Computed values

formula & space group & method & near-Fermi-level density of states (DOS, window half-width ≈ 0.4 eV) [states/eV per atom] \\
\hline
LuPdAl & Pnma & DFT-r2SCAN & 0.428 \\